Simulation summary

bare monoclinic HfO2(-111), band of the symmetric Si-C stretch of CH3 bonded to Si (one mode per cell) at the reacting site after the step SiMe3Cl → SiMe3* + Cl*, 1.3 nm² cell | PBEsol (remark: such values missed their lab check in r2SCAN+rVV10; the product may have lower forms) | harmonic wavenumber: 609 cm-1
interstitial H near the interface of orthorhombic HfO2(100) on amorphous Al2O3, 3.5 Å into the amorphous Al2O3 from interface 1, bonded to 1 O at charge +1, bonded to 2 Al at charge -1 | HSE06 (remark: one site in one model; its depth differs with its charge; this method missed its lab check) | effective correlation energy U (charge 0): -3.31 eV
(0001)-oriented wurtzite-type Ga0.67Sc0.33N between Ti-terminated TiB2(0001) electrodes at zero bias, thickness 8 cation planes, zigzag-chain ordered alloy (minority cation), AlB2-type TiB2 electrodes strained to the film's lattice, monodomain | spin-polarized r2SCAN+rVV10 on geometries relaxed without spin (remark: the same calculation in HSE06 missed its lab check; the electrode is strained by up to 5.3%; an interface reacted; rough, as the potential in the film isn't linear) | electron barrier (interface that the polarization points away from): 0.85 eV | electron barrier (interface that the polarization points toward): 1.25 eV | hole barrier (interface that the polarization points away from): 2.58 eV | hole barrier (interface that the polarization points toward): 2.19 eV
InAlP2 (P-4m2) with 1.56% Te substitution for P (3.4×10²⁰ cm⁻³), periodically doped ordered alloy, neutral impurities, r2SCAN cell parameters from before doping, excluding SOC | LAK on r2SCAN geometries (remark: not checked against measurements) | energy of the conduction valley at 0.21 of the way from Γ to Z relative to the band edge (undoped host): 0.137 eV | change on doping in the energy of the conduction valley at 0.21 of the way from Γ to Z relative to the band edge: 0.009 eV | energy of the conduction valley at R relative to the band edge (undoped host): 0.323 eV | change on doping in the energy of the conduction valley at R relative to the band edge: 0.009 eV
CuO in its bulk form (space group P21/c), etch reaction CuO(s) + 2 Hacnac(g) → Cu(acnac)2(g) + H2O(g) (acnac = 4-iminopent-2-en-2-olate) | rev-vdW-DF2//r2SCAN+rVV10 (remark: only r2SCAN+rVV10 has a lab check's verdict; r2SCAN+rVV10 distorts this crystal's cell) | overall reaction energy per atom removed: 0.07 eV
H-terminated Si(110) (apart from the reaction site), band of the twist of SiH2 bonded to Cl and Ge (one mode per cell) at the reacting site after the step SiH2Cl2(g) → SiH2Cl* + Cl* (at two bonded surface atoms (bare Ge and bare Ge)), A_cell = 1.3 nm² | rev-vdW-DF2 (remark: not checked against measurements; the product may have lower forms) | infrared intensity (per cell, field normal to the surface): 0.3 km/mol
reaction SiH3CH3* → SiH2CH3* + H* on Si-terminated PtSi(011) (axes b < a < c) precovered with 4.4 PF3 per nm², lateral cell area: 1.58 nm² | RPBE//rev-vdW-DF2 (remark: the layer rearranges into a lower form than its reference; the layer has a lower arrangement that the search missed; counts from the reactant's rearranged layer; the search may have missed a lower arrangement of the layer; the reactant is unbound in this method, so this means little) | activation barrier from the adsorbed reactant: 1.05 eV
Al(C2H5)F on the Al-terminated (100) surface of NiAl | RPBE//rev-vdW-DF2 (remark: the same calculation in rev-vdW-DF2 missed its lab check) | formation energy (against Al(s), CH4(g), HF(g) and H2(g)): -0.89 eV
an extra Na atom in amorphous Zr41Si11N48, relaxed from the largest voids, mean over sites | r²SCAN (remark: this method missed its lab check; a learned potential made the glass; other atoms move most in some hops; single hops understate the barrier to diffusion) | barrier of the easiest single hop: 1.57 eV | solution energy at the easiest hop's saddle (against bulk Na): 1.86 eV
substitutional Mo on the Ru site in amorphous Ru50Ta50, mean value over the sites sampled | RPBE on r2SCAN geometries (remark: the same calculation in r2SCAN missed its lab check; a learned potential made the glass; only 1 site gave a value; sites were chosen for an easy hop of the host's atom) | activation energy of the vacancy hop relative to Ru's own (barrier difference less binding): -0.18 eV
ordered Hf0.5Zr0.5O2 (space group Pc, no. 7), defect pair of a substitutional silicon impurity at the hafnium site and a substitutional magnesium impurity at the hafnium site, polar orthorhombic phase, Hf and Zr in alternate (001) planes, charge -2, C1 symmetry, local vibrational mode: the 3rd highest of 3, mostly of atoms other than the defect's Si | PBEsol at r2SCAN's lattice (remark: its lab check passed, but had no case like this) | harmonic wavenumber: 814 cm-1
cubic Y2O3 (space group Ia-3), Hf on Y's site next to N on O's site, charge -1, C1 symmetry | r²SCAN | bond length N-Hf (at the defect): 2.034 Å | net spin moment: 1 μB
aqueous conversion of [MoO(C3H2O4)(H2O)3] (octahedral, singlet, ligand bound by 2 carboxyl O) to [Mo(C3H2O4)(OH)2(H2O)2] (octahedral, triplet, ligand bound by 2 carboxyl O), balanced by liquid water; ligand, in any protonation state: malonate | ωB97M-V/SMD//B3LYP-D4 with 12 explicit outer waters and a learned potential's vibrations (remark: not checked against measurements; unsure by about 10 kJ/mol) | standard Gibbs energy change at 25 °C: 4.0 kJ/mol
the gas-phase dissociation WCl5(NMe3) → WCl5 + NMe3 | ωB97M-V//ωB97X-D3(BJ) (remark: not checked against measurements) | bond dissociation energy at 0 K: 1.11 eV
surface-bound MoO2 on the (321) facet of molybdenum, lateral cell area: 1.11 nm² | rev-vdW-DF2 | work function (0.9 per nm²): 4.48 eV | mean Bader charge per adsorbate (0.9 per nm²): -1.56 e | work function (2.7 per nm²): 4.51 eV | mean Bader charge per adsorbate (2.7 per nm²): -1.57 e | work function (3.6 per nm²): 4.63 eV | mean Bader charge per adsorbate (3.6 per nm²): -1.46 e
W substituting for Cu at the coincidence interface of Al-terminated θ-CuAl2(001) with TiN(001), substituting for Cu 2.2 Å from the interface plane, one solute atom per 0.72 nm², matched at 1:4 surface cells, rotated by 0°, TiN strained by 0.3% and 0.3% | r²SCAN (remark: not checked against measurements; an idealized interface, with no sites tried inside the TiN) | segregation energy from a substitutional site in bulk CuAl2 (negative if bound): -0.90 eV
W-decorated Σ3(111)/[1-10] coherent twin GB in fcc-Rh, dopant on Rh site, 3.2 dopant atoms/nm² | r2SCAN + Landauer transport (remark: this method missed its lab check on pure metals' clean boundaries; may not be converged) | specific resistance added to the clean boundary's: 0.146 fΩ m² | specific resistance: 0.220 fΩ m² | mean electron reflection probability: 32.7 % | Landauer conductance per area: 1.488 ×10¹⁵ S/m²
Sr-doped antipolar orthorhombic Pbca Hf0.5Zr0.5O2 with 3.12% Sr on the cation sites and 1.56% charge-compensating O vacancies on the O sites, polar-phase (111) in-plane lattice, ε∥ = 0%, this phase in its lowest-energy epitaxial orientation, single quasirandom Zr16Hf15SrO63 supercell | r2SCAN+rVV10 | effective coordination number of Sr: 6.3 | mean bond length of Sr: 2.460 Å | effective coordination number of Hf: 6.7 | mean bond length of Hf: 2.130 Å | effective coordination number of Zr: 6.7 | mean bond length of Zr: 2.148 Å
intermediate in the aqueous cleavage of the Si-Cl bond of Si(SiH3)3-Cl (a cluster model of silicon after a halogen's etch) by HF2⁻, 4 further explicit waters, etchant at 1 mol/L, associative path; at this point: adduct | ωB97M-V/SMD//B3LYP-D4 | Si-Cl Wiberg bond order (bond to the leaving group): 0.26 | intrinsic atomic orbital charge on the central Si: 0.47 e | intrinsic atomic orbital charge on the leaving Cl: -0.70 e | Si-F Wiberg bond order (new bond): 0.46
theta-Al2O3, substitutional nitrogen impurity at the oxygen site, O site with 3 Al ligands, mean bond length 1.79 Å, net spin moment 1 μB when the charge is 0 and 0 μB when it is -1, metastable geometry at charge -1 | r²SCAN (remark: such energies were too low in their lab check) | vertical emission energy if radiative (electron capture at charge 0): 1.78 eV | vertical photoionization energy (electron release from charge -1): 4.32 eV | vertical emission energy if radiative (hole capture at charge -1): 1.25 eV | vertical photoionization energy (hole release from charge 0): 3.79 eV
N-vacancy defect near the interface between Al2O3 and GaN(0001), 0.9 Å from the Al2O3/N-face GaN(000-1) interface (interface 2), on the GaN side | HISS (remark: one site in one model; a lower state of another sort isn't counted; the same calculation in HSE06 missed its lab check) | transition level above valence band of GaN (+3/+1): 1.17 eV
a-SiO2 (4.1 OH/nm²), band of the antisymmetric Si-O stretch of OH bonded to Si (one mode per cell) at the reacting site before the step (O)2Hf(NEtMe)2* + H2O → (O)2Hf(NEtMe)(OH)* + HNEtMe (earlier: Hf(NEtMe)4 binds at O-H and loses NEtMe as HNEtMe, then the grafted group loses NEtMe as HNEtMe to another O-H), A_cell = 1.5 nm² | PBEsol (remark: not checked against measurements; one small patch, and a learned potential made the glass; rough, from few k-points) | infrared intensity (per cell, summed over both in-plane directions): 26 km/mol
adsorbate-free Co (0001) facet, surface Co atom (bonded to 9 Co, and to Cl of the adsorbate; 0.1 Å above the adsorbate-free surface's top heavy atom; one of 4 alike) beside intact adsorbed HfCp2Cl2, surface concentration Γ = 1.19 nm⁻² | r2SCAN on r2SCAN+rVV10 geometries | Bader charge of Co (ground state): 0.07 e | Bader charge of Co (with the core hole, counting its charge): -0.03 e | local spin moment of Co (ground state): 1.85 μB | local spin moment of Co (with the core hole): 0.51 μB
first intermediate in the aqueous cleavage of the Si-Si bond of Si(SiH3)(OH)2-SiH3 (a cluster model of silicon) by HF, 6 further explicit waters, etchant at 1 mol/L, associative path; at this point: adduct | ωB97M-V/SMD//B3LYP-D4 | Si-Si Wiberg bond order (bond to the leaving group): 0.91 | intrinsic atomic orbital charge on the central Si: 1.12 e | intrinsic atomic orbital charge on the leaving Si: 0.30 e | Si-F Wiberg bond order (new bond): 0.41
fluorinated wurtzite ZnO(10-10) (F coverage 11.9 nm⁻²), F atom (in F5Mo; bonded to Mo, and to Zn of the surface; F-Mo 2.09 Å, F-surface Zn 1.91 Å) of reacted MoF6 (split into F5MoO (with O from the slab, on Zn) and F (on Zn)), surface concentration Γ = 0.75 nm⁻² | HSE06 ΔSCF on r2SCAN+rVV10 geometries (remark: its lab check passed, but had no case like this; the surface is metastable, as it has a lower form; other products may be lower) | core-level F 1s binding energy (from the vacuum level of the adsorbate-free surface, calibrated to one measured line): 691.51 eV
BCl3 adsorbed on the clean GaP(110) surface, molecular adsorption, coverage 0.80 nm⁻² | r2SCAN+rVV10 | deformation energy of the surface: 0.46 eV | deformation energy of the adsorbate: 1.94 eV | interaction energy of the deformed adsorbate and surface: -3.82 eV | nonlocal dispersion term of the adsorption energy: -0.36 eV | zero-point energy change on adsorption: 0.01 eV | highest harmonic wavenumber of the adsorbate: 749 cm-1
wurtzite-phase AlN (0001) layer between two grounded Ti-terminated TiN (111) contacts, 8 cation planes thick, rock-salt TiN strained to fit the film, abrupt single-domain model, with 1/3 N removed for each outermost cation at its top interface, polarized away from the top interface | r2SCAN+rVV10 (remark: not checked against measurements) | out-of-plane electric field in the film (negative if it opposes the polarization): 7.3 MV/cm
surface reaction NH* + O* → OH* + N* on the Hf/N-terminated HfN(100) surface | rev-vdW-DF2 (remark: this method missed its lab check) | activation barrier from the separately adsorbed reactants: 0.92 eV
shorted Hf0.5Zr0.5O2-based FeCAP (Pca21 phase, (111) orientation) with Pt(111) electrodes, 10 cation planes, ordered alloy film, fcc Pt strained in-plane to the film, monodomain with abrupt interfaces, P from cubic fluorite, interface where P starts (points away from the electrode) | r2SCAN+rVV10 (remark: not checked against measurements; an electrode reconstructed) | areal density of contacts from the film's O to the electrode's Pt: 6.6 per nm² | shortest length of contacts from the film's O to the electrode's Pt: 2.02 Å | mean length of contacts from the film's O to the electrode's Pt: 2.10 Å | areal density of contacts from the film's Hf to the electrode's Pt: 13.3 per nm² | shortest length of contacts from the film's Hf to the electrode's Pt: 3.05 Å | mean length of contacts from the film's Hf to the electrode's Pt: 3.45 Å
β-Si3N4(0001) with 6.0 NH2 and 6.0 NH per nm², one impact of a neutral 50 eV Ar atom, incident along the normal, on a line that passes 1.55 Å from H 0.1 Å above the top and 0.40 Å from H 0.8 Å below the top, slab at 0 K, depths below the host's highest atom, negative above it | r2SCAN molecular dynamics (remark: one trajectory, not a mean) | gain in potential energy (at 0.8 fs): -0.03 eV | gain in potential energy (at 5 fs): 0.08 eV | gain in potential energy (at 9.2 fs): 0.73 eV | gain in potential energy (at 13.4 fs): 3.26 eV | gain in potential energy (at 17.7 fs): 10.19 eV | gain in potential energy (at 20.3 fs): 15.39 eV
wurtzite GaN with Cr on 4.17% of the cation sites, stress-free, one quasi-random Ga46Cr2N48 cell, single domain | r2SCAN+rVV10 (remark: not checked against measurements; the gap is narrow, which makes responses unsure) | piezoelectric constant e33: 0.87 C/m² | piezoelectric constant e31: -0.43 C/m² | piezoelectric constant e15: -0.25 C/m² | piezoelectric constant e31,f of a clamped film: -0.66 C/m²
reaction IrF6(g) + 1/2 Si3H8(g) → IrSi(s) + 1/2 SiF4(g) + 4 HF(g) | r2SCAN+rVV10//rev-vdW-DF2 (remark: this method missed its lab check, putting depositions too far uphill) | electronic reaction energy: -10.38 eV | reaction free energy with each gas at 1 bar (200 °C): -12.03 eV | reaction free energy with each gas at 1 bar (300 °C): -12.40 eV | reaction free energy with each gas at 1 bar (400 °C): -12.78 eV